First-principles data

compound	symmetry	case	method	remark	result
luzonite AlGa3As4	P-43m	Sn-on-As substitution, chemically ordered alloy	r2SCAN with HSE06 band edges	this method missed its lab check	transition level above valence band (0/-1) 0.43 eV; transition level below conduction band (0/-1) 1.24 eV
the reaction Ni(EtCp)2* → Ni(cyclo[C(CHCH3)CHCHCHCH])(EtCp)* + H* on Ni/Si-terminated NiSi(111) precovered with 5.2 Cl per nm²	-	1.54 nm² cell	harmonic transition-state theory on rev-vdW-DF2	this method missed its lab check on clean surfaces' barriers; the layer rearranges into a higher form than its reference, and a lower one may exist; the search may have missed a lower arrangement of the layer; may be too fast, as any rise to the separated fragments isn't counted	log10 of the forward rate constant in s⁻¹ (200 °C) 5.5; log10 of the forward rate constant in s⁻¹ (300 °C) 6.9; log10 of the forward rate constant in s⁻¹ (400 °C) 7.9
glassy AlF3	-	ligand transfer F* + Al(CH3)3 → CH3* + AlF(CH3)2, which hands CH3 to a top Al atom (originally bonded to 5 F), 1.39 nm² supercell	ωB97M-V//r2SCAN+rVV10	r2SCAN+rVV10 missed its lab check on barriers; a higher saddle may lie on the way; a more strongly bound state lies off this path; one site of one small amorphous model	overall barrier (largest rise from any state to a later one, desorption included) 1.25 eV
AlSc	Pm-3m	Ti solute, chemical potentials bounded by the elemental phases or spontaneous vacancy formation, competing compounds not considered	optB86b-vdW on r2SCAN geometries	the same calculation in r2SCAN missed its lab check; this route is in doubt	equilibrium activation energy of diffusion by Sc vacancies, from its most stable site (Sc-rich) 3.69 eV; equilibrium activation energy of diffusion by Al vacancies, from its most stable site (Sc-rich) 3.22 eV; equilibrium activation energy of diffusion by Sc vacancies, from its most stable site (Al-rich) 1.75 eV; equilibrium activation energy of diffusion by Al vacancies, from its most stable site (Al-rich) 5.09 eV
amorphous In-Ga oxide (In:Ga = 1:2)	-	O atom (bonded to 1 In and 2 Ga; 2.63 Å from the defect) at an O vacancy holding one H (charge +1; as H on metal; the missing O was bonded to 3 Ga; nearest metals Ga at 1.7 Å, Ga at 1.9 Å, Ga at 2.2 Å, In at 3.2 Å and Ga at 3.7 Å)	LAK on r2SCAN geometries	such values missed their lab check; a learned potential made the glass; includes a lasting rearrangement of the glass	quadrupole coupling C_Q of ¹⁷O 5.11 MHz
Al3Ni2	P-3m1	free-standing [10-10] NW (diameter 0.74 nm), 22 atoms per unit cell, composition Al14Ni8, T = 300 K, transport along the wire axis	RPBE on rescaled r2SCAN geometries	not checked against measurements; partly reconstructed from the ideal cut; a lower structure may have been missed	ballistic conductance (Fermi level shifted by -0.2 eV) 2.33 G₀; ballistic conductance (Fermi level shifted by -0.1 eV) 2.69 G₀; ballistic conductance (Fermi level shifted by +0.1 eV) 2.45 G₀; ballistic conductance (Fermi level shifted by +0.2 eV) 2.86 G₀
O at the Σ9 (114)[1-10] symmetric tilt grain boundary in fcc Rh	-	number of solute atoms per unit GB area = 0.82 nm⁻²	DFT-r2SCAN	this method missed its lab check	segregation energy from its most stable site in bulk Rh (negative if bound) (most stable site) -1.24 eV
α-quartz SiO2(10-10) with 7.6 vicinal silanols per nm²	-	band of the rock of CH3 bonded to Si (mixed with the antisymmetric Si-C stretch of CH3 bonded to Si; the 2nd highest in wavenumber of 3 such; 2 modes per cell) at the reacting site after the step O-H* + SiMe3(NMe2) → O-SiMe3* + HNMe2, 1.3 nm² surface cell	rev-vdW-DF2	such values missed their lab check in r2SCAN+rVV10; the product may have lower forms	harmonic wavenumber (intensity-weighted mean) 753 cm-1
wurtzite AlN	P63mc	Be on Al's site next to Ge on Al's site, in its lowest form at each charge	DFT-HSE06	not checked against measurements	change in formation energy at a hydrostatic volume change of -1.5% (charge 0) -83 meV; change in formation energy at a hydrostatic volume change of +1.5% (charge 0) 78 meV; change in formation energy at -2% biaxial strain in the (001) plane (charge 0) -189 meV; change in formation energy at +2% biaxial strain in the (001) plane (charge 0) 158 meV; change in formation energy at -1% strain under uniaxial stress along [100] in the most favourable orientation (charge 0) -35 meV; change in formation energy at +1% strain under uniaxial stress along [100] in the most favourable orientation (charge 0) 28 meV
the reaction SiH3N(CH3)2* → SiH2N(CH3)2* + H* on Si-terminated tetragonal MoSi2(112) precovered with 6.5 Br per nm²	-	1.24 nm² cell	harmonic transition-state theory on RPBE//rev-vdW-DF2	the surface itself rearranges; the layer rearranges into a higher form than its reference, and a lower one may exist; the layer has a lower arrangement that the search missed; may be too fast, as any rise to the separated fragments isn't counted; the reactant is unbound in this method, so this means little	log10 of the forward rate constant in s⁻¹ (200 °C) 11.0; log10 of the forward rate constant in s⁻¹ (300 °C) 11.6; log10 of the forward rate constant in s⁻¹ (400 °C) 12.0
Ti–O bond-breaking reaction of the TiO2 model cluster Ti(OH)3-OTi(OH)3 with HO2⁻ (O–O bond retained) in water	-	with 3 extra explicit water molecules and 1 M etchant, route where the new group first attaches to the metal	LC-ωPBE-D3(BJ)/SMD//B3LYP-D4	this method missed its lab check; in ωB97M-V/SMD it lies below a neighboring minimum, so is no barrier from that side; includes the metal's uptake of water; the metal may hold too few waters; forms with a further bridge, which can be much lower, were left out	Gibbs energy of the third transition state relative to the separated reactants (H transfer, 25 °C) -46.5 kJ/mol
single Ni adatom on bare rutile TiO2(110)	-	prior to any reaction with the substrate	HSE06+D3(BJ)//r2SCAN+rVV10	the same calculation in r2SCAN+rVV10 missed its lab check; the program warned about an electronic state; depends on the slab's thickness	binding energy against the free atom (positive if bound) 2.06 eV
carbon interstitial near the heterointerface of an amorphous HfO2 film on amorphous InGaZn4O7	-	4.5 Å into the amorphous InGaZn4O7 from interface 2, bonded to 3 O at charge +4, bonded to 1 Ga + 2 O at charge +2, Fermi level at the VBM of amorphous InGaZn4O7, against graphite	DFT-HSE06	one site in one model; not converged with the cell's size; not checked against measurements	formation energy (charge +4) -8.26 eV; formation energy (charge +2) -3.68 eV
additional niobium atom in the amorphous Ni60Nb40 matrix	-	largest-void insertion with ionic relaxation, mean of the per-site values	DFT-r2SCAN	a learned potential made the glass	Bader charge of Nb (at rest) 0.76 e; Bader volume of Nb (at rest) 14.3 Å³; magnetic moment of Nb (at rest) 0 μB; distance from Nb to its nearest atom (at rest) 2.44 Å
Ta(CH3)(NH3)Cl2(ads) → Ta(NH3)Cl2(ads) + CH3(ads) on ε-TaN(10-11) (N termination)	-	-	RPBE//rev-vdW-DF2	this method puts whole depositions too far uphill	reaction energy (each species adsorbed separately) -0.54 eV
Si(111) surface with every top-layer Si capped by one OH, after 5.2 OH per nm² are exchanged for F	-	reaction OH(surface) + HF(g) → F(surface) + H2O(g), 1.15 nm² supercell	rev-vdW-DF2//r2SCAN+rVV10	r2SCAN+rVV10 missed its lab check on metals	mean reaction energy (from zero up to this coverage) -0.29 eV; mean reaction energy (from 2.6 per nm² up to this coverage) -0.28 eV
amorphous oxide of In and Zn in the atomic ratio 1:1	-	O atom (bonded to 1 In and 3 Zn; 3.13 Å from the defect) at an O vacancy with one H 2.3 Å away (charge -1; as H on metal; the missing O was bonded to 1 In and 3 Zn; the metals nearest to the vacant site are In at 1.9 Å, Zn at 2.0 Å, Zn at 2.2 Å, Zn at 2.2 Å and In at 3.0 Å)	DFT-r2SCAN	such values missed their lab check; a learned potential made the glass; it may ionize in a larger cell; metals trap two of the electrons, and in HSE06 such forms are almost never as stable as charge +1	quadrupole coupling C_Q of ¹⁷O -1.63 MHz; field-gradient asymmetry η 0.57
O vacancy in the interfacial region of orthorhombic HfO2(100) on amorphous SiO2	-	distance into orthorhombic HfO2 from interface 1: 4.5 Å, site with 3 Hf bonds	DFT-HSE06	one site in one model; this method missed its lab check; includes rebonding	mass-weighted displacement ΔQ between the charge states (0/-2) 10.3 amu^½ Å
corundum (Al2O3)	-	pair made of a Cl-on-O substitution and a N-on-O substitution, most favourable atomic arrangement for each defect charge	DFT-r2SCAN	not checked against measurements	transition level above valence band (+2/+1) 0.19 eV; pressure coefficient of the transition level's height above the valence band (+2/+1) -6 meV/GPa; pressure coefficient of the transition level's depth below the conduction band (+2/+1) 56 meV/GPa
F-covered Ir(100) at a coverage of 10.2 F atoms/nm², starting from the clean surface	-	1.18 nm² supercell	RPBE//r2SCAN+rVV10	r2SCAN+rVV10 missed its lab check on level shifts	work function 6.29 eV; change in work function from the unmodified surface 0.89 eV
Ga2O3 in the amorphous phase	-	H atom (neighbours Ga at 1.59 Å (which has 4 O); nearest O at 2.40 and 2.61 Å) at an O vacancy holding one H (charge -1; as H on metal; the missing O was bonded to 3 Ga; nearest metals Ga at 1.4 Å, Ga at 1.5 Å, Ga at 2.6 Å, Ga at 2.8 Å and Ga at 3.4 Å)	LAK on r2SCAN geometries	such values missed their lab check, which had only other elements; a learned potential made the glass; the structure isn't a minimum in HSE06; metals trap two of the electrons	quadrupole coupling C_Q of ²H 0.069 MHz; field-gradient asymmetry η 0.07
F-43m AlP containing 3.8×10²⁰ cm⁻³ of Ge_Al defects (1.56% of Al sites)	-	periodic charge-neutral doping, pristine r2SCAN lattice constants, SOC not included	LAK on r2SCAN geometries	not checked against measurements; dopant states pin the Fermi level, so the carrier count is an estimate	band velocity relative to the undoped band's (corrected for the array's band folding, conduction band, at the level that 0.5 electrons per dopant would reach) 0.97; spectral weight kept by the unfolded band (conduction band, at the level that 0.5 electrons per dopant would reach) 79 %; share of the band on Ge (conduction band, at the level that 0.5 electrons per dopant would reach) 11 %; share of the band on the replaced atom before doping (conduction band, at the level that 0.5 electrons per dopant would reach) 0.8 %
amorphous Hf2Si2O5N2	-	reaction Hf-O + NH3 → Hf-NH2 + H-O of one molecule with one Hf-O bond, at one 1.96 Å bond picked for a low product, with the attacked Hf bonded to 6 O, and the leaving O to 2 Hf at an angle of 147° to the bond	rev-vdW-DF2 on r2SCAN+rVV10 geometries	not checked against measurements; a learned potential made the glass; other bonds change too; the search is unsure in glasses with a metal	energy of the molecule beside the bond before it reacts (relative to the free gas and the empty glass) -1.25 eV
cristobalite-like GeSe2	I-42d	Ta interstitial	DD-RSH-CAM	a lower state may be missing; a charge may not be stable; a further charge may be stable; this method missed its lab check	lowest stable charge -5 e